An O atom (bonded to 2 Ga and 1 Zn at 1.82 to 2.03 Å) in low-density amorphous InGaZnO4 (5.24 g/cm³) (defect-free, quenched sample 3) was studied in r2SCAN with semicore states (remark: such values missed their lab check; a learned potential made the glass), where its C_Q(¹⁷O) equals 4.00 MHz.